crystal; symmetry; method; remark; energy of mixing ΔE_mix (reference states: FeVO4 and FeTaO4, both in space group Cmcm) [meV/atom]
VTaFe2O8; #38; SCAN; doubtful: it includes the strain energy of another functional's geometry; 6.378